Computed values

| Compound | Space group | System | observed | Theory | Remark | Result |
|---|---|---|---|---|---|---|
| 3C-SiC | F-43m | B on Si's site, in the growth that favours it most, with chemical potentials relative to the elements of -0.16 eV for B and -0.59 eV for Si | - | r²SCAN with HSE06 band edges + a hydrogenic model with r²SCAN's band mass | not checked against measurements | defect formation energy ΔH_D,q (q = 0, E_F = E_V) 2.85 eV |
| B2 PdAl | - | - | a = 3.043 Å (CsCl type, high-temperature modification, X-ray diffraction) | DFT-PBEsol | - | cell length a 3.0425 Å |